{"formula": "freestanding polar orthorhombic (Pmn2_1) HfO2 (101) slab with 6 cation layers", "case": "indexed on a 3.4 × 5.1 × 3.8 Å cell, with 1 H2O taken up on each face per 26 Å² cell, faces named by its polarization as cut", "xc": "r2SCAN+rVV10", "remark": "not checked against measurements; the film left that phase as it relaxed, and what it became depends on the search", "⟨q_Bader⟩ of cations in cation layer 1 (numbered from the surface that P points to) [e]": 2.63, "⟨q_Bader⟩ of cations in cation layer 2 (numbered from the surface that P points to) [e]": 2.66, "⟨q_Bader⟩ of cations in cation layer 3 (numbered from the surface that P points to) [e]": 2.67, "⟨q_Bader⟩ of cations in cation layer 4 (numbered from the surface that P points to) [e]": 2.67, "⟨q_Bader⟩ of cations in cation layer 5 (numbered from the surface that P points to) [e]": 2.66, "⟨q_Bader⟩ of cations in cation layer 6 (numbered from the surface that P points to) [e]": 2.64}